Simulation summary

neutral hydrolysis in water of the Zr–O bond in the Zr silicate cluster model Zr(OSiH3)2(OH)–OSiH3, hydrolysis in pure water, 3 additional explicit water molecules by PBE0-D3(BJ)/SMD//B3LYP-D4 (remark: this method missed its lab check; includes the metal's uptake of water; the metal may hold too few waters; forms with a further bridge, which can be much lower, were left out) -> Gibbs energy of the reactant complex relative to the separated reactants (25 °C) -15.5 kJ/mol, Gibbs energy of the transition state relative to the separated reactants (Zr-O breaks, 25 °C) 26.7 kJ/mol, Gibbs energy of the product complex relative to the separated reactants (25 °C) 2.0 kJ/mol
the aqueous cleavage of the Sc-O bond of ScF2(H2O)-OSc(OH)2(H2O) (a cluster model of Sc2O3) by HF2⁻, 3 further explicit waters, etchant at 1 mol/L, a path on which the metal first binds the new group by ωB97M-V/SMD//B3LYP-D4 (remark: this method missed its lab check; includes the metal's uptake of water; the metal may hold too few waters; forms with a further bridge, which can be much lower, were left out) -> Gibbs energy of the reactant complex relative to the separated reactants (25 °C) -96.2 kJ/mol, Gibbs energy of the first transition state relative to the separated reactants (Sc-F forms, 25 °C) -66.7 kJ/mol, Gibbs energy of the first intermediate relative to the separated reactants (with the bond whole and a new group other than water on the metal, 25 °C) -130.8 kJ/mol, Gibbs energy of the second transition state relative to the separated reactants (Sc-F forms, 25 °C) -99.4 kJ/mol, Gibbs energy of the second intermediate relative to the separated reactants (with the bond whole and a new group other than water on the metal, 25 °C) -148.3 kJ/mol, Gibbs energy of the third transition state relative to the separated reactants (2 H transfers, 25 °C) -109.6 kJ/mol
cleavage of the Zr–O bond by aqueous OH⁻ in the Zr(OH)3-OZr(OH)3 cluster model of ZrO2, hydrolytic pathway, 1 M etchant, 2 added explicit waters by ωB97M-V/C-PCM//B3LYP-D4 (remark: this method missed its lab check; includes the metal's uptake of water; the metal may hold too few waters; forms with a further bridge, which can be much lower, were left out) -> Gibbs energy of the reactant complex relative to the separated reactants (25 °C) -152.6 kJ/mol, Gibbs energy of the transition state relative to the separated reactants (Zr-O breaks, 25 °C) -83.6 kJ/mol, Gibbs energy of the product complex relative to the separated reactants (25 °C) -106.0 kJ/mol
the aqueous cleavage of the In-O bond of InF2(H2O)-OIn(OH)2(H2O) (a cluster model of In2O3) by acid hydrolysis with H3O⁺, 3 further explicit waters, etchant at 1 mol/L, hydrolysis by ωB97M-V/C-PCM//B3LYP-D4 (remark: this method missed its lab check; includes the metal's uptake of water; the metal may hold too few waters; forms with a further bridge, which can be much lower, were left out) -> Gibbs energy of the reactant complex relative to the separated reactants (25 °C) -134.6 kJ/mol, Gibbs energy of the transition state relative to the separated reactants (In-O breaks, 25 °C) -81.8 kJ/mol, Gibbs energy of the product complex relative to the separated reactants (25 °C) -97.7 kJ/mol
the aqueous cleavage of the Si-Si bond of Si(SiH3)F2-SiH3 (a cluster model of silicon) by HF2⁻, 2 further explicit waters, etchant at 1 mol/L, associative path by PBE0-D3(BJ)/SMD//B3LYP-D4 (remark: this method missed its lab check) -> Gibbs energy of the reactant complex relative to the separated reactants (25 °C) 28.0 kJ/mol, Gibbs energy of the first intermediate relative to the separated reactants (adduct, 25 °C) 2.5 kJ/mol, Gibbs energy of the second transition state relative to the separated reactants (Si-Si breaks, 25 °C) 64.8 kJ/mol, Gibbs energy of the second intermediate relative to the separated reactants (with the bond broken and a new group on the center, 25 °C) 61.9 kJ/mol, Gibbs energy of the product complex relative to the separated reactants (25 °C) -112.6 kJ/mol
the aqueous cleavage of the Ge-O bond of Ge(OH)3-OSiH3 (a cluster model of SiGe's oxide) by HF2⁻, 1 further explicit water, etchant at 1 mol/L, associative path by PBE0-D3(BJ)/SMD//B3LYP-D4 (remark: this method missed its lab check; with so few waters the separated reactants lie too high, so the etchant seems too reactive) -> Gibbs energy of the reactant complex relative to the separated reactants (25 °C) 8.6 kJ/mol, Gibbs energy of the first transition state relative to the separated reactants (Ge-F forms, 25 °C) 21.4 kJ/mol, Gibbs energy of the intermediate relative to the separated reactants (adduct, 25 °C) 11.1 kJ/mol, Gibbs energy of the second transition state relative to the separated reactants (Ge-O breaks and H transfer, 25 °C) 27.3 kJ/mol, Gibbs energy of the product complex relative to the separated reactants (25 °C) -1.4 kJ/mol
hydrolysis of the Si–O bond in the SiO2 cluster model Si(OH)2F-OSi(OH)3 by H2O in aqueous solution, no further explicit waters, etchant at 1 mol/L, associative path by PBE0-D3(BJ)/SMD//B3LYP-D4 (remark: this method missed its lab check) -> Gibbs energy of the reactant complex relative to the separated reactants (25 °C) -0.4 kJ/mol, Gibbs energy of the first transition state relative to the separated reactants (Si-O forms, 25 °C) 44.7 kJ/mol, Gibbs energy of the intermediate relative to the separated reactants (adduct, 25 °C) 40.2 kJ/mol, Gibbs energy of the second transition state relative to the separated reactants (Si-O breaks and H transfer, 25 °C) 125.5 kJ/mol, Gibbs energy of the product complex relative to the separated reactants (25 °C) 25.9 kJ/mol
aqueous cleavage of the Si-Sb bond of SiF3-SbH2 (a cluster model of antimony-doped silicon) by F⁻, 3 additional explicit H₂O, etchant at 1 mol L⁻¹, associative reaction path by DLPNO-CCSD(T)/CBS//B3LYP-D4 plus ωB97M-V/SMD solvation (remark: this method missed its lab check) -> Gibbs energy of the reactant complex relative to the separated reactants (25 °C) 37.6 kJ/mol, Gibbs energy of the first intermediate relative to the separated reactants (adduct, 25 °C) -15.2 kJ/mol, Gibbs energy of the second transition state relative to the separated reactants (Si-O forms, 25 °C) 7.8 kJ/mol, Gibbs energy of the second intermediate relative to the separated reactants (adduct, 25 °C) 1.0 kJ/mol, Gibbs energy of the third transition state relative to the separated reactants (Si-Sb breaks, 25 °C) 14.6 kJ/mol, Gibbs energy of the third intermediate relative to the separated reactants (with the bond broken and a new group on the center, 25 °C) -6.0 kJ/mol
cleavage of the Ti–O bond by aqueous OH⁻ in the Ti(OH)3-OTi(OH)3 cluster model of TiO2, hydrolytic pathway, 1 M etchant, 4 added explicit waters by r2SCAN-D4/SMD//B3LYP-D4 (remark: this method missed its lab check; includes the metal's uptake of water; the metal may hold too few waters; forms with a further bridge, which can be much lower, were left out) -> Gibbs energy of the reactant complex relative to the separated reactants (25 °C) -52.1 kJ/mol, Gibbs energy of the transition state relative to the separated reactants (Ti-O breaks, 25 °C) -10.4 kJ/mol, Gibbs energy of the product complex relative to the separated reactants (25 °C) -24.1 kJ/mol
aqueous Mo-O scission with HCl as the etching species (MoO2(OH)-OMoO2OH cluster for MoO3), extra explicit H2O: 3, etchant: 1 mol/L, preassociated, pathway: metal binds incoming ligand first by ωB97M-V/C-PCM//B3LYP-D4 (remark: this method missed its lab check; includes the metal's uptake of water; the metal may hold too few waters; forms with a further bridge, which can be much lower, were left out) -> Gibbs energy of the reactant complex relative to the separated reactants (25 °C) -13.8 kJ/mol, Gibbs energy of the first transition state relative to the separated reactants (Mo-Cl forms, 25 °C) -14.0 kJ/mol, Gibbs energy of the intermediate relative to the separated reactants (with the bond whole and a new group other than water on the metal, 25 °C) -41.4 kJ/mol, Gibbs energy of the second transition state relative to the separated reactants (Mo-O breaks and H transfer, 25 °C) -10.8 kJ/mol, Gibbs energy of the product complex relative to the separated reactants (25 °C) -21.1 kJ/mol
germanium-silicon bond oxidation by an aqueous etchant of H2O2 plus HCl in the Ge(SiH3)2(OH)-SiH3 cluster used to model SiGe, multi-step oxidation pathway, 3 extra explicit waters, 1 mol L⁻¹ pre-associated etchant by r2SCAN-D4/SMD//B3LYP-D4 (remark: this method missed its lab check) -> Gibbs energy of the reactant complex relative to the separated reactants (25 °C) 8.0 kJ/mol, Gibbs energy of the first transition state relative to the separated reactants (Si-O forms and H transfer, 25 °C) 64.7 kJ/mol, Gibbs energy of the first intermediate relative to the separated reactants (with the bond whole, 25 °C) 54.5 kJ/mol, Gibbs energy of the second transition state relative to the separated reactants (Ge-Si breaks, 25 °C) 68.8 kJ/mol, Gibbs energy of the second intermediate relative to the separated reactants (with the bond broken and nothing in its place, 25 °C) 48.8 kJ/mol, Gibbs energy of the third transition state relative to the separated reactants (Ge-O forms, O-O breaks and 2 H transfers, 25 °C) 58.8 kJ/mol
the aqueous cleavage of the Ta-O bond of TaO(OH)2-OTaO(OH)2 (a cluster model of Ta2O5) by H2PO4⁻, 3 further explicit waters, etchant at 1 mol/L, a path on which the metal first binds the new group by PBE0-D3(BJ)/SMD//B3LYP-D4 (remark: this method missed its lab check; includes the metal's uptake of water; the metal may hold too few waters; forms with a further bridge, which can be much lower, were left out) -> Gibbs energy of the reactant complex relative to the separated reactants (25 °C) -67.4 kJ/mol, Gibbs energy of the first transition state relative to the separated reactants (Ta-O forms, 25 °C) -50.4 kJ/mol, Gibbs energy of the first intermediate relative to the separated reactants (with the bond whole and a new group other than water on the metal, 25 °C) -94.0 kJ/mol, Gibbs energy of the second transition state relative to the separated reactants (H transfer, 25 °C) -75.9 kJ/mol, Gibbs energy of the second intermediate relative to the separated reactants (with the bond whole and a new group other than water on the metal, 25 °C) -78.4 kJ/mol, Gibbs energy of the third transition state relative to the separated reactants (Ta-O breaks, 25 °C) -47.9 kJ/mol
the aqueous cleavage of the Si-O bond of Si(CH2OH)(OH)2-OSiH3 (a cluster model of a low-k film or a silane's monolayer) by HF, 3 further explicit waters, etchant at 1 mol/L, associative path by ωB97M-V/SMD//B3LYP-D4 (remark: this method missed its lab check) -> Gibbs energy of the reactant complex relative to the separated reactants (25 °C) 19.8 kJ/mol, Gibbs energy of the first transition state relative to the separated reactants (Si-F forms, 25 °C) 51.3 kJ/mol, Gibbs energy of the first intermediate relative to the separated reactants (adduct, 25 °C) 40.1 kJ/mol, Gibbs energy of the second transition state relative to the separated reactants (2 H transfers, 25 °C) 40.1 kJ/mol, Gibbs energy of the second intermediate relative to the separated reactants (adduct, 25 °C) 35.3 kJ/mol, Gibbs energy of the third transition state relative to the separated reactants (Si-O breaks, 25 °C) 39.7 kJ/mol
aqueous cleavage of the Sn-O bond of Sn(CH3)(OH)2-OSn(OH)2CH3 (a cluster model of a tin-oxo resist) by acetic acid, microsolvated by 3 extra waters, 1 mol/L etchant, metal binds the entering ligand first by PBE0-D3(BJ)/SMD//B3LYP-D4 (remark: this method missed its lab check; includes the metal's uptake of water; the metal may hold too few waters; forms with a further bridge, which can be much lower, were left out) -> Gibbs energy of the reactant complex relative to the separated reactants (25 °C) -17.4 kJ/mol, Gibbs energy of the intermediate relative to the separated reactants (with the bond whole and a new group other than water on the metal, 25 °C) -30.9 kJ/mol
aqueous-phase oxidative attack of Br2 on the Ge–Ge bond of a GeH2(GeH3)-GeH3 cluster representing germanium, single-step oxidation in 1 M etchant, 3 extra water molecules treated explicitly by PBE0-D3(BJ)/SMD//B3LYP-D4 (remark: this method missed its lab check) -> Gibbs energy of the reactant complex relative to the separated reactants (25 °C) 26.6 kJ/mol, Gibbs energy of the transition state relative to the separated reactants (2 Ge-Br bonds form, Ge-Ge breaks and Br-Br breaks, 25 °C) 69.9 kJ/mol, Gibbs energy of the product complex relative to the separated reactants (25 °C) -186.2 kJ/mol
H3O⁺-assisted cleavage of the Ga–N bond by HF in water for the Ga(OH)F(H2O)-NHGa(OH)2(H2O) cluster model of GaN, extra explicit H2O: 3, etchant: 1 mol/L, preassociated, pathway: metal binds incoming ligand first by ωB97M-V/C-PCM//B3LYP-D4 (remark: this method missed its lab check; includes the metal's uptake of water; the metal may hold too few waters; forms with a further bridge, which can be much lower, were left out) -> Gibbs energy of the reactant complex relative to the separated reactants (25 °C) -32.2 kJ/mol, Gibbs energy of the intermediate relative to the separated reactants (with the bond whole and a new group other than water on the metal, 25 °C) -60.8 kJ/mol, Gibbs energy of the second transition state relative to the separated reactants (Ga-N breaks and H transfer, 25 °C) 20.3 kJ/mol, Gibbs energy of the product complex relative to the separated reactants (25 °C) -111.6 kJ/mol
oxidation of the Si–H bond in the silicon cluster model SiH(SiH3)(OH)–H by HO2⁻ in aqueous solution, multistep oxidation in 1 M etchant with 3 extra explicit solvent waters by LC-ωPBE-D3(BJ)/SMD//B3LYP-D4 (remark: this method missed its lab check) -> Gibbs energy of the reactant complex relative to the separated reactants (25 °C) -6.3 kJ/mol, Gibbs energy of the first transition state relative to the separated reactants (Si-O forms, 25 °C) 22.1 kJ/mol, Gibbs energy of the intermediate relative to the separated reactants (adduct, 25 °C) -1.1 kJ/mol, Gibbs energy of the second transition state relative to the separated reactants (H-O forms, Si-H breaks, O-O breaks and H transfer, 25 °C) 76.9 kJ/mol, Gibbs energy of the product complex relative to the separated reactants (25 °C) -439.3 kJ/mol
aqueous Ti–N bond cleavage by H2O2 (O–O bond intact) in the Ti(OH)3-NHTi(OH)3 cluster model of an oxidized titanium nitride surface, microsolvated by 3 extra waters, 1 mol/L etchant, metal binds the entering ligand first by r2SCAN-D4/SMD//B3LYP-D4 (remark: this method missed its lab check; includes the metal's uptake of water; the metal may hold too few waters; forms with a further bridge, which can be much lower, were left out) -> Gibbs energy of the reactant complex relative to the separated reactants (25 °C) -21.6 kJ/mol, Gibbs energy of the first transition state relative to the separated reactants (Ti-O forms, 25 °C) -23.5 kJ/mol, Gibbs energy of the first intermediate relative to the separated reactants (with the bond whole and a new group other than water on the metal, 25 °C) -37.0 kJ/mol, Gibbs energy of the second transition state relative to the separated reactants (H transfer, 25 °C) -27.3 kJ/mol, Gibbs energy of the second intermediate relative to the separated reactants (with the bond whole and a new group other than water on the metal, 25 °C) -55.4 kJ/mol, Gibbs energy of the third transition state relative to the separated reactants (H transfer, 25 °C) -66.6 kJ/mol
the aqueous oxidation of the Ge-Ge bond of GeH2(GeH3)-GeH3 (a cluster model of germanium) by HO2⁻, no further explicit waters, etchant at 1 mol/L, one-step oxidation by PBE0-D3(BJ)/SMD//B3LYP-D4 (remark: this method missed its lab check; with so few waters the separated reactants lie too high, so the etchant seems too reactive) -> Gibbs energy of the reactant complex relative to the separated reactants (25 °C) 25.1 kJ/mol, Gibbs energy of the transition state relative to the separated reactants (2 Ge-O bonds form, Ge-Ge breaks and O-O breaks, 25 °C) 73.4 kJ/mol, Gibbs energy of the product complex relative to the separated reactants (25 °C) -315.9 kJ/mol
the aqueous cleavage of the Si-O bond of Si(OSiH3)2(O⁻)-OSiH3 (a cluster model of SiO2 in an alkali) by water, 3 further explicit waters, in pure water, associative path by PBE0-D3(BJ)/SMD//B3LYP-D4 (remark: this method missed its lab check) -> Gibbs energy of the reactant complex relative to the separated reactants (25 °C) -25.7 kJ/mol, Gibbs energy of the first transition state relative to the separated reactants (Si-O forms and H transfer, 25 °C) 51.9 kJ/mol, Gibbs energy of the intermediate relative to the separated reactants (adduct, 25 °C) 8.3 kJ/mol, Gibbs energy of the second transition state relative to the separated reactants (Si-O breaks, 25 °C) 35.0 kJ/mol, Gibbs energy of the product complex relative to the separated reactants (25 °C) -14.6 kJ/mol
the aqueous cleavage of the Si-Ge bond of SiH2(OH)-GeH3 (a cluster model of SiGe) by OH⁻ with N(CH3)4⁺, 3 further explicit waters, etchant at 1 mol/L, its parts already together, associative path by ωB97M-V/C-PCM//B3LYP-D4 (remark: this method missed its lab check) -> Gibbs energy of the reactant complex relative to the separated reactants (25 °C) -26.9 kJ/mol, Gibbs energy of the first transition state relative to the separated reactants (Si-O forms and H transfer, 25 °C) 26.4 kJ/mol, Gibbs energy of the first intermediate relative to the separated reactants (adduct, 25 °C) -20.9 kJ/mol, Gibbs energy of the second transition state relative to the separated reactants (Si-Ge breaks, 25 °C) -17.8 kJ/mol, Gibbs energy of the second intermediate relative to the separated reactants (with the bond broken and a new group on the center, 25 °C) -60.8 kJ/mol, Gibbs energy of the third transition state relative to the separated reactants (H transfer, 25 °C) -40.5 kJ/mol
oxidative attack of H2SO5 on the Si–Si bond of SiH(OH)2–SiH3 (a cluster representing silicon) in water, +3 explicit H2O, [preassociated etchant] = 1 M, one-step oxidation by ωB97M-V/SMD//B3LYP-D4 (remark: this method missed its lab check) -> Gibbs energy of the reactant complex relative to the separated reactants (25 °C) 16.7 kJ/mol, Gibbs energy of the transition state relative to the separated reactants (2 Si-O bonds form, Si-Si breaks, O-O breaks and 3 H transfers, 25 °C) 80.8 kJ/mol, Gibbs energy of the product complex relative to the separated reactants (25 °C) -542.0 kJ/mol
aqueous Si-Ge scission with F⁻ as the etching species (Si(GeH3)(OH)F-GeH3 cluster for SiGe), 3 additional explicit H₂O, etchant at 1 mol L⁻¹, associative reaction path by LC-ωPBE-D3(BJ)/SMD//B3LYP-D4 (remark: this method missed its lab check) -> Gibbs energy of the reactant complex relative to the separated reactants (25 °C) 21.0 kJ/mol, Gibbs energy of the first intermediate relative to the separated reactants (adduct, 25 °C) 9.9 kJ/mol, Gibbs energy of the second transition state relative to the separated reactants (Si-Ge breaks, 25 °C) 54.3 kJ/mol, Gibbs energy of the second intermediate relative to the separated reactants (with the bond broken and a new group on the center, 25 °C) 37.8 kJ/mol, Gibbs energy of the third transition state relative to the separated reactants (H transfer, 25 °C) 36.3 kJ/mol, Gibbs energy of the product complex relative to the separated reactants (25 °C) -79.8 kJ/mol
the aqueous cleavage of the Ti-O bond of Ti(OH)3-OTi(OH)3 (a cluster model of TiO2) by HF2⁻, 2 further explicit waters, etchant at 1 mol/L, a path on which the metal first binds the new group by PBE0-D3(BJ)/SMD//B3LYP-D4 (remark: this method missed its lab check; includes the metal's uptake of water; the metal may hold too few waters; forms with a further bridge, which can be much lower, were left out) -> Gibbs energy of the reactant complex relative to the separated reactants (25 °C) 8.1 kJ/mol, Gibbs energy of the first transition state relative to the separated reactants (Ti-F forms and H transfer, 25 °C) 16.2 kJ/mol, Gibbs energy of the first intermediate relative to the separated reactants (with the bond whole and a new group other than water on the metal, 25 °C) -27.9 kJ/mol, Gibbs energy of the second transition state relative to the separated reactants (Ti-F forms, 25 °C) 15.9 kJ/mol, Gibbs energy of the second intermediate relative to the separated reactants (with the bond whole and a new group other than water on the metal, 25 °C) -30.0 kJ/mol, Gibbs energy of the third transition state relative to the separated reactants (Ti-O breaks, 25 °C) 16.5 kJ/mol
the aqueous cleavage of the W-O bond of WO2(OH)-OWO2OH (a cluster model of WO3) by oxalic acid, 3 further explicit waters, etchant at 1 mol/L, a path on which the metal first binds the new group by ωB97M-V/C-PCM//B3LYP-D4 (remark: this method missed its lab check; includes the metal's uptake of water; the metal may hold too few waters; forms with a further bridge, which can be much lower, were left out) -> Gibbs energy of the reactant complex relative to the separated reactants (25 °C) -48.3 kJ/mol, Gibbs energy of the first transition state relative to the separated reactants (W-O forms, 25 °C) -41.3 kJ/mol, Gibbs energy of the first intermediate relative to the separated reactants (with the bond whole and a new group other than water on the metal, 25 °C) -68.4 kJ/mol, Gibbs energy of the second intermediate relative to the separated reactants (with the bond whole and a new group other than water on the metal, 25 °C) -93.7 kJ/mol, Gibbs energy of the third transition state relative to the separated reactants (W-O breaks, 25 °C) -47.6 kJ/mol, Gibbs energy of the product complex relative to the separated reactants (25 °C) -71.7 kJ/mol
H3O⁺-assisted Si–N scission of Si(OSiH3)3-NHSiH3 (SiON cluster model) by H3PO4 in water, 3 extra explicit H2O, [preassociated etchant] = 1 M, associative mechanism by ωB97M-V/SMD//B3LYP-D4 (remark: this method missed its lab check) -> Gibbs energy of the reactant complex relative to the separated reactants (25 °C) 33.6 kJ/mol, Gibbs energy of the first transition state relative to the separated reactants (Si-O forms, 25 °C) 37.7 kJ/mol, Gibbs energy of the intermediate relative to the separated reactants (adduct, 25 °C) 12.8 kJ/mol, Gibbs energy of the second transition state relative to the separated reactants (Si-N breaks, 25 °C) 24.9 kJ/mol, Gibbs energy of the product complex relative to the separated reactants (25 °C) -35.8 kJ/mol
the aqueous cleavage of the Si-Si bond of Si(OH)-Si at a corner of a ten-atom cage cut from silicon and capped with H, as on a (111) face (a cluster model of silicon) by NH2O⁻, 3 further explicit waters, etchant at 1 mol/L, associative path by ωB97M-V/C-PCM//B3LYP-D4 (remark: this method missed its lab check) -> Gibbs energy of the reactant complex relative to the separated reactants (25 °C) -32.0 kJ/mol, Gibbs energy of the first transition state relative to the separated reactants (Si-O forms and H transfer, 25 °C) 10.7 kJ/mol, Gibbs energy of the first intermediate relative to the separated reactants (adduct, 25 °C) -15.9 kJ/mol, Gibbs energy of the second intermediate relative to the separated reactants (with the bond broken and a new group on the center, 25 °C) -20.0 kJ/mol, Gibbs energy of the third transition state relative to the separated reactants (H transfer, 25 °C) 3.4 kJ/mol, Gibbs energy of the product complex relative to the separated reactants (25 °C) -85.1 kJ/mol
aqueous Mo-O scission with HF as the etching species (MoO2(OH)-OMoO2OH cluster for MoO3), no additional explicit H2O molecules, 1 mol/L etchant, path in which the incoming group first binds to the metal by PBE0-D3(BJ)/SMD//B3LYP-D4 (remark: this method missed its lab check; includes the metal's uptake of water; the metal may hold too few waters; forms with a further bridge, which can be much lower, were left out) -> Gibbs energy of the reactant complex relative to the separated reactants (25 °C) 8.4 kJ/mol, Gibbs energy of the first transition state relative to the separated reactants (Mo-F forms and H transfer, 25 °C) 40.9 kJ/mol, Gibbs energy of the intermediate relative to the separated reactants (with the bond whole and a new group other than water on the metal, 25 °C) -13.2 kJ/mol, Gibbs energy of the second transition state relative to the separated reactants (Mo-O breaks, 25 °C) 18.0 kJ/mol, Gibbs energy of the product complex relative to the separated reactants (25 °C) 10.5 kJ/mol
neutral hydrolysis in water of the Ge–O bond in the Ge silicate cluster model GeF3–OSi(OH)3, pure water, 3 explicit water molecules added, via the associative pathway by ωB97M-V/C-PCM//B3LYP-D4 (remark: this method missed its lab check) -> Gibbs energy of the reactant complex relative to the separated reactants (25 °C) 13.8 kJ/mol, Gibbs energy of the first transition state relative to the separated reactants (Ge-O forms, 25 °C) 11.1 kJ/mol, Gibbs energy of the first intermediate relative to the separated reactants (adduct, 25 °C) -26.3 kJ/mol, Gibbs energy of the second transition state relative to the separated reactants (Ge-O forms, 25 °C) -19.3 kJ/mol, Gibbs energy of the second intermediate relative to the separated reactants (adduct, 25 °C) -54.6 kJ/mol, Gibbs energy of the third transition state relative to the separated reactants (2 H transfers, 25 °C) -22.1 kJ/mol
rupture of the Si–O bond of SiF3-OSiH3 (a molecular model of SiO2) on attack by acetic acid in water, 3 additional explicit H₂O, etchant at 1 mol L⁻¹, associative reaction path by ωB97M-V/C-PCM//B3LYP-D4 (remark: this method missed its lab check) -> Gibbs energy of the reactant complex relative to the separated reactants (25 °C) 29.8 kJ/mol, Gibbs energy of the first transition state relative to the separated reactants (Si-O forms, 25 °C) 46.4 kJ/mol, Gibbs energy of the first intermediate relative to the separated reactants (adduct, 25 °C) 25.3 kJ/mol, Gibbs energy of the second transition state relative to the separated reactants (Si-O forms, 25 °C) 41.3 kJ/mol, Gibbs energy of the second intermediate relative to the separated reactants (adduct, 25 °C) 23.0 kJ/mol, Gibbs energy of the third transition state relative to the separated reactants (2 H transfers, 25 °C) 48.7 kJ/mol
the aqueous cleavage of the Zr-O bond of Zr(OH)3-OZr(OH)3 (a cluster model of ZrO2) by water, 4 further explicit waters, in pure water, hydrolysis by LC-ωPBE-D3(BJ)/SMD//B3LYP-D4 (remark: this method missed its lab check; includes the metal's uptake of water; the metal may hold too few waters; forms with a further bridge, which can be much lower, were left out) -> Gibbs energy of the reactant complex relative to the separated reactants (25 °C) -87.9 kJ/mol, Gibbs energy of the transition state relative to the separated reactants (Zr-O breaks, 25 °C) -37.7 kJ/mol, Gibbs energy of the product complex relative to the separated reactants (25 °C) -64.6 kJ/mol
HF2⁻-mediated Si–Si scission of Si(OH)3-Si(GeH3)3 (a cluster representing SiGe) in aqueous medium, 3 additional explicit H₂O, etchant at 1 mol L⁻¹, associative reaction path by LC-ωPBE-D3(BJ)/SMD//B3LYP-D4 (remark: this method missed its lab check) -> Gibbs energy of the reactant complex relative to the separated reactants (25 °C) 11.7 kJ/mol, Gibbs energy of the first transition state relative to the separated reactants (Si-F forms, 25 °C) 56.0 kJ/mol, Gibbs energy of the first intermediate relative to the separated reactants (adduct, 25 °C) 27.5 kJ/mol, Gibbs energy of the second intermediate relative to the separated reactants (with the bond broken and a new group on the center, 25 °C) 31.2 kJ/mol, Gibbs energy of the third transition state relative to the separated reactants (2 H transfers, 25 °C) 49.7 kJ/mol, Gibbs energy of the product complex relative to the separated reactants (25 °C) -76.3 kJ/mol